Calculated properties

## (101) surface of α-cristobalite SiO₂ with a single-silanol density of 4.9 nm⁻², C atom (in C2H5OSb; bonded to 3 H and C) of the adsorbed product of the step O-Sb(OEt)2* + H → O-Sb(OEt)* + EtOH (earlier: Sb(OEt)3 binds at O-H and loses OEt as EtOH), at a coverage of 0.61/nm²
r2SCAN ΔSCF on r2SCAN+rVV10 geometries results
remark: not checked against measurements; the product may have lower forms
initial-state part of the C 1s shift (relative to C bonded to 3 H and C in gaseous Sb(OEt)3): 0.26 eV